DFT results

Formula	Space group	Case	Theory	Quadrupole coupling eQVzz/h of ⁶⁹Ga [MHz]	Net spin on the atom (in its Voronoi cell) [electrons]
hexagonal gallium nitride	-	interstitial fluorine atom paired with gallium-site magnesium, charge -1, spin 1/2, about Cs symmetry, nucleus: Ga with 4 N at 1.94 to 1.95 Å, 4.15 Å from the atom with the most spin, mean of 2 alike	PBEsol on HSE06 geometries	-1.43	0.004
β-gallium(III) oxide	C2/m, #12	gallium-site gold, charge -1, spin 1/2, on the Ga site with 6 O at a mean 2.00 Å, about C1 symmetry, nucleus: Ga with 4 O at 1.80 to 1.86 Å, 3.37 Å from the atom with the most spin	PBEsol on HSE06 geometries	20.3	0.005